* Cl at the (11-21)[1-100] symmetric tilt grain boundary in hcp Ru, 1.19 solute atoms per nm²: r2SCAN (remark: this method missed its lab check) segregation energy from its most stable site in bulk Ru (negative if bound) (most stable site) -1.13 eV